Calculated properties

We ran DFT (r2SCAN) on MoAg (Cmmm) (-2.4% biaxial strain parallel to (100)) and found that its d_max from Mo to its first coordination shell is 3.038 Å and its strain perpendicular to the (100) plane is 4.150 %. When WMoIrCoCu4 (Amm2) (-0.5% biaxial strain parallel to (001)) is calculated with DFT (r2SCAN), the d_max from Mo to its first coordination shell is 2.749 Å and the strain perpendicular to the (001) plane is 0.641 %. When Hf2TiMoSi4 (Pmmm) (at 8 GPa) is calculated with DFT (r2SCAN), the d_max from Mo to its first coordination shell is 2.866 Å and the dilatation ΔV/V is -5.187 %. We ran DFT (PBEsol) on WMo2Si6 (C222) and found that its d_max from Mo to its first coordination shell is 2.669 Å. We ran DFT-LDA on WMoIrAg (Pmm2) (uniaxially strained by +0.8% along [100]) and found that its d_max from Mo to its first coordination shell is 2.820 Å and its mean lateral strain ε_lat is -0.207 %. We ran DFT (r2SCAN) on NbMo5N6 (C2/m) (+3% uniaxial strain along [001]) and found that its d_max from Mo to its first coordination shell is 2.301 Å and its mean lateral strain ε_lat is -0.658 %. We ran DFT (PBE) on ordered Hf0.5Ti0.5Mo0.5W0.5O4 (Pmmm) and found that its d_max from Mo to its first coordination shell is 2.069 Å. When Mo2Re2S5Se3 (Pm) (+0.8% uniaxial strain along [010]) is calculated with PBE+D3(BJ), the d_max from Mo to its first coordination shell is 2.574 Å and the mean lateral strain ε_lat is -0.201 %. We ran PBE+D3(BJ) on ordered W0.75Mo0.25Se2 (Pmm2) (+3% biaxial strain parallel to (010)) and found that its d_max from Mo to its first coordination shell is 2.556 Å and its strain perpendicular to the (010) plane is -1.119 %. We ran DFT (PBE) on ordered W0.5Mo0.5N (Pmma) and found that its d_max from Mo to its first coordination shell is 2.203 Å. When Mo3ReS8 (Imm2) is calculated with r²SCAN+D3(BJ), the d_max from Mo to its first coordination shell is 2.441 Å. When WMoCSi (Pmm2) (+0.5% biaxial strain parallel to (100)) is calculated with DFT (PBE), the d_max from Mo to its first coordination shell is 2.504 Å and the strain perpendicular to the (100) plane is -0.461 %. We ran PBE+D3(BJ) on ordered W0.25Mo0.75Te2 (Pm) (uniaxially strained by +0.5% along [010]) and found that its d_max from Mo to its first coordination shell is 2.879 Å and its mean lateral strain ε_lat is -0.170 %. When MoSeS (C2/m) (+2% biaxial strain in the (100) plane) is calculated with PBE+D3(BJ), the d_max from Mo to its first coordination shell is 2.545 Å and the strain perpendicular to the (100) plane is -0.751 %. We ran DFT (PBE) on WMoGe2Si2 (Cm) (-3% biaxial strain in the (010) plane) and found that its d_max from Mo to its first coordination shell is 2.702 Å and its strain perpendicular to the (010) plane is 1.730 %. We ran DFT (PBEsol) on ordered Mo0.5W0.5O3 (Amm2) (-1.6% biaxial strain parallel to (001)) and found that its d_max from Mo to its first coordination shell is 1.865 Å and its strain perpendicular to the (001) plane is 1.689 %. When Cd2SiMoO7 (Cm) (uniaxially strained by -1% along [010]) is calculated with DFT (PBEsol), the d_max from Mo to its first coordination shell is 1.830 Å and the mean lateral strain ε_lat is 0.328 %. When ordered W0.75Mo0.25S0.5Se1.5 (Pm) (uniaxially strained by +3% along [010]) is calculated with PBE+D3(BJ), the d_max from Mo to its first coordination shell is 2.542 Å and the mean lateral strain ε_lat is -0.531 %. We ran DFT (r2SCAN) on Mo2P3F3 (Cmmm) (1.5 GPa) and found that its d_max from Mo to its first coordination shell is 2.333 Å and its dilatation ΔV/V is -1.369 %. We ran DFT (PBE) on Mo4Ag (Fmmm) (+3% uniaxial strain along [010]) and found that its d_max from Mo to its first coordination shell is 3.333 Å and its mean lateral strain ε_lat is -0.830 %. When TaWMo2P4 (Pmm2) (-1.6% biaxial strain in the (001) plane) is calculated with DFT (r2SCAN), the d_max from Mo to its first coordination shell is 2.470 Å and the strain perpendicular to the (001) plane is 1.336 %. When ordered Ta0.5Nb0.5Mo2P3 (Cm) (-1.5% biaxial strain parallel to (100)) is calculated with DFT (r2SCAN), the d_max from Mo to its first coordination shell is 2.470 Å and the strain perpendicular to the (100) plane is 1.362 %. When NbW2Mo (Pm) (uniaxially strained by +1.5% along [100]) is calculated with DFT (r2SCAN), the d_max from Mo to its first coordination shell is 2.805 Å and the mean lateral strain ε_lat is -0.511 %. We ran DFT (PBEsol) on TiMo3C4 (C2/m) (+1% biaxial strain parallel to (001)) and found that its d_max from Mo to its first coordination shell is 2.206 Å and its strain perpendicular to the (001) plane is -0.558 %.